free monolayer of h-BN, one impact of a neutral 5 eV F atom, incident along the normal, on a line that passes 0.71 Å from B at the top and 0.73 Å from N at the top, slab at 0 K by r²SCAN molecular dynamics (remark: not checked against measurements; one trajectory, not a mean) → relaxed final depth of the retained F beneath the highest host atom (above = negative) -1.9 Å, number of bonds of the slab remaining broken among retained atoms, after relaxation 0.00